Simulation summary

monoclinic Ga4In4Se7Te (Pm), neutral indium monovacancy (VIn) (site 3 of 4), 32-atom supercell, referenced to the pure elements
functional: HSE06+D3(BJ)
remark: doubtful: it includes the strain energy of another functional's geometry
defect formation energy: 2.99 eV

hexagonal Ag2Pd3Y3 (P63/mcm), neutral silver antisite on the yttrium site (AgY), 32-atom supercell, referenced to the pure elements
functional: HSE06
remark: doubtful: it includes the strain energy of another functional's geometry
defect formation energy: 1.36 eV